monoclinic (P21/c) ZrO2 with Y on 12.5% of the cation sites and compensating vacancies on 3.12% of the O sites, clamped to the polar phase's (111) plane at +2% biaxial strain, in its own lowest orientation, one quasi-random Zr28Y4O62 cell
functional: DFT (LDA)
remark: not checked against measurements
calculated band gap (counting any defect levels): 3.48 eV

titanium-doped Hf0.5Zr0.5O2 in the polar Pca2_1 phase, Ti on 18.8% of cation sites, stress-free, one SQS (Hf13Zr13Ti6O64), homogeneous switching, polar layers become spacers and spacers become polar
functional: HSE06 on r²SCAN+rVV10 geometries
calculated band gap (at the transition state): 4.87 eV